DFT results

compound & case & method & remark & O 1s core-level binding energy shift relative to the O average in the defect-free film [eV] \\
\hline
a-InGaZnO₄ (cooling rate 270 K/ps) & O atom (neighbours Ga at 1.85 Å (which has 4 O), Ga at 1.85 Å (4 O), In at 2.26 Å (5 O); 2.37 Å from the defect) at an O vacancy (charge +2; the missing O was bonded to 2 Ga and 1 Zn; nearest metals Ga at 2.1 Å, Ga at 2.7 Å, Zn at 2.7 Å, Ga at 3.4 Å and Zn at 3.9 Å) & HSE06 ΔSCF on r2SCAN geometries & not checked against measurements; a learned potential made the glass; without the cell's charged background, about 0.2 eV higher per unit of positive charge & 1.02 \\